Simulation summary

## a-InGaZnO₄ (cooling rate 3 K/ps), 12 O atoms (those within 4 Å of the defect) at an O vacancy (charge 0; the missing O was bonded to 1 Ga and 2 Zn; nearest metals Ga at 1.4 Å, Zn at 1.8 Å, Zn at 1.9 Å, Ga at 2.9 Å and Ga at 3.0 Å)
DFT-r2SCAN results
remark: not checked against measurements; a learned potential made the glass
mean initial-state O 1s binding-energy shift (relative to the same atoms without the defect): -0.10 eV